Simulation summary

crystal & space group & system & method & ³³S quadrupolar coupling constant C$_Q$ [MHz] & Voronoi atomic spin population ρ [electrons] \\
\hline
wurtzite AlN & P63mc & Be on Al's site next to S on N's site, charge +1, spin 1/2, about Cs symmetry, nucleus: S with 1 Be at 2.04 Å and 3 Al at 2.21 to 2.30 Å, part of the defect, 3.11 Å from the atom with the most spin & DD-PBE0 on HSE06 geometries & -2.39 & 0.035 \\